[GGA-PBE] α-NiS: near-Fermi-level density of states (DOS, window half-width ≈ 0.2 eV) = 0.625 states/eV per atom
[optB88-vdW] Ge4SiSn3 [P3m1], -2.4% biaxial strain parallel to (11-20): energy relative to the unstrained structure = 11.33 meV atom⁻¹, ⟨σ∥⟩ (tension positive) = -2.774 GPa